At the rev-vdW-DF2 level, the reaction cyclo[CH(SiH3)CHCHCHCH]* → cyclo[CH(SiH2)CHCHCHCH]* + H* on Co/Si-terminated CoSi2(110) (remark: not checked against measurements) shows a reaction energy with each species adsorbed separately of -0.67 eV.
According to ωB97M-V//r2SCAN+rVV10, the reaction SiMe(NMe2)3 → SiC7H21N3(H)* (in which the surface's O-H bond parts, with what it took from the surface in brackets; SiMe(NMe2)3 = tris(dimethylamino)(methyl)silane) on amorphous SiO2 with 4.1 OH/nm² (1.45 nm² periodic slab model) (remark: not checked against measurements; one patch of a glass that a learned potential made; the reference surface relaxed to a lower form; the slab has a lower form) has an E(adsorbed products) − E(separated reactants) of -1.44 eV.
According to optB88-vdW//r2SCAN+rVV10, the reaction N-H* + HfCpCl3 → N-Hf(C5H5)Cl2* + HCl (HfCpCl3 = trichloro(cyclopentadienyl)hafnium) on non-crystalline Si3N4 with 4.3 surface NH2 and 4.3 surface NH per square nanometer (1.16 nm² periodic slab model) (remark: not checked against measurements; its edge-sharing tetrahedra may be unusually reactive; one patch of a glass that a learned potential made; the slab has a lower form) has a ΔE_r for non-interacting reactants going to non-interacting products of -0.29 eV.
At the RPBE//rev-vdW-DF2 level, *BH2 → *BH + *H over Mo(111) (remark: not checked against measurements) shows a reaction energy with each species adsorbed separately of 0.09 eV.
At the r2SCAN+rVV10 level, the reaction Mo(CO)6 → Mo(CO)6* (between the inhibitors) at a full inhibitor layer of isopropanol (bound by iPrOH → C3H7O* + ½ H2; 4.0 per nm²) on bare W(110) (1.48 nm² cell) (remark: not checked against measurements; the inhibitors move aside, over an unknown barrier) shows an E(adsorbed products) − E(separated reactants) of -3.10 eV.
According to r2SCAN+rVV10//rev-vdW-DF2, the reaction SiH3Cl* → SiH3* + Cl* on Si-terminated NiSi2(111) precovered with 3.3 (EtCp) per nm² (periodic surface cell of 1.54 square nanometres) (remark: not checked against measurements; the layer rearranges into a lower form than its reference; the layer has a lower arrangement that the search missed; the search may have missed a lower arrangement of the layer) has a reaction energy with each species adsorbed separately of -0.25 eV.
According to r2SCAN+rVV10, the reaction MoCl5 → MoCl4* + Cl* at a full inhibitor layer of butanal (bound by butanal → C4H7O* + ½ H2; 3.8 per nm²) on bare Ru(0001) (1.57 nm² cell) (remark: not checked against measurements; the inhibitors move aside, over an unknown barrier) has an E(adsorbed products) − E(separated reactants) of -2.44 eV.
According to rev-vdW-DF2//r2SCAN+rVV10, the reaction H* + H* → H2(g) (recombinative desorption) at the two atoms of one dimer (Si-H and Si-H) on H-terminated Si(001)-(2×1) with one Sn atom in the nearest equivalent surface site not bonded to the reaction site (2.36 nm² simulation cell) (remark: not checked against measurements) has a reaction energy with products at infinite separation of 1.95 eV, a ΔE_r to the adsorbed product state, prior to desorption of 1.89 eV and a ΔE_des of the gaseous product of 0.06 eV.
According to rev-vdW-DF2, *CH3N(CH2)CH2C(CH2)O → *CH2N(CH2)CH2C(CH2)O + *H over Cu(111) (remark: not checked against measurements) has a reaction energy with each species adsorbed separately of 0.67 eV.
At the optB88-vdW//rev-vdW-DF2 level, the loss of one F atom from adsorbed Al(C2H5)3F to the Al/Rh-terminated RhAl(110) surface, leaving Al(C2H5)3* and F* (remark: this method puts whole depositions too far uphill; a bond is so stretched that an adsorbate may be little more than its pieces) shows a reaction energy with each species adsorbed separately of 0.38 eV.
At the optB88-vdW//rev-vdW-DF2 level, SiF3I* → SiF3* + I* on the Ni/Si-terminated NiSi(010) surface (lattice parameters b < a < c) (remark: not checked against measurements) shows a reaction energy with each species adsorbed separately of -1.24 eV.
At the r2SCAN+rVV10 level, the reaction [C4H9S]* + Ru(tmm)(CO)3 → [C4H9S]Ru(tmm)(CO)2* + CO (Ru(tmm)(CO)3 = tricarbonyl(trimethylenemethane)ruthenium) at a full inhibitor layer of butanethiol (bound by BuSH → C4H9S* + ½ H2; 5.4 per nm²), less one molecule per cell, on bare Pt(111) slab (1.67 nm² periodic slab model) (remark: not checked against measurements) shows a ΔE_r for non-interacting reactants going to non-interacting products of 2.03 eV.
At the optB88-vdW//rev-vdW-DF2 level, *CH2C → *CHC + *H over Rh(111) (remark: not checked against measurements) shows a reaction energy with each species adsorbed separately of 0.46 eV.
At the r2SCAN+rVV10//rev-vdW-DF2 level, *N2H4 → *NH2NH + *H over Ir(111) (remark: not checked against measurements) shows a reaction energy with each species adsorbed separately of -0.40 eV.
At the r2SCAN+rVV10//rev-vdW-DF2 level, the reaction SiCl3* → SiCl2* + Cl* on Si-terminated ZrSi2(021) (axes c < a < b) (remark: not checked against measurements) shows a reaction energy with each species adsorbed separately of -0.72 eV.
According to rev-vdW-DF2, the reaction cyclo[CCHCHCHCHCH]* → cyclo[CCCHCHCHCH]* + H* on Mo/N-terminated β-Mo2N(001) (remark: not checked against measurements) has a reaction energy with each species adsorbed separately of -0.09 eV.